With DFT (r2SCAN), we obtain for an O atom (bonded to 1 In, 1 Ga and 2 Zn; 3.91 Å from the defect) at interstitial H (charge -1; as a hydroxyl; nearest metals Ga at 2.4 Å, Ga at 2.5 Å, Zn at 2.8 Å, Ga at 2.9 Å and Ga at 3.1 Å) in amorphous InGaZnO4 (remark: not checked against measurements; a learned potential made the glass; metals trap two of the electrons, and in HSE06 such forms are almost never as stable as charge +1; without the cell's charged background, about 0.2 eV higher per unit of positive charge; with the core hole its sign may differ) an initial-state O 1s binding energy relative to the average for oxygen in the defect-free film of 0.20 eV and a change in the atom's initial-state O 1s binding energy on introducing the defect of -0.59 eV.